Simulation summary

DFT-PBEsol run on HfNb2Mo3N6 (P3m1, No. 156) finished: density of states within about 0.4 eV of the Fermi level = 0.375 states/eV per atom
PW91 run on AgScBi2O7 (I-4m2, No. 119), at 2.5 GPa finished: calculated band gap = 0.0 eV
DFT-PBEsol run on Ca2ZnF6 (Immm, No. 71) finished: volume = 12 Å³ per atom
HSE06@PBE run on YInN2 (R-3m, No. 166) finished: calculated smallest direct gap = 2.748 eV
DFT-PBEsol run on FeCoNi (Imm2) finished: lattice constant a = 2.442 Å, lattice constant b = 3.514 Å, lattice constant c = 7.451 Å, density = 9.010 g/cm³, mean distance to the nearest neighbour = 2.442 Å, shortest distance from Co to its first shell of neighbours = 2.442 Å
PET-MAD-S 1.6 (machine-learned potential) run on SnGeSi14 (P-42m, No. 111) finished: lowest optical phonon at the zone centre (negative if imaginary) = 90.30 cm⁻¹
DFT (LDA) run on Pb2ZrSnO6 (P4/mmm, No. 123) finished: volume = 14 Å³ per atom
DFT-PBE run on In2PSb (P-4m2, No. 115) (remark: doubtful) finished: shear modulus (Hill average) = 22.09 GPa, Young's modulus (Hill average) = 57.09 GPa, elastic constant C11 = 76.84 GPa, elastic constant C12 = 25.38 GPa, elastic constant C13 = 34.70 GPa, elastic constant C33 = 68.08 GPa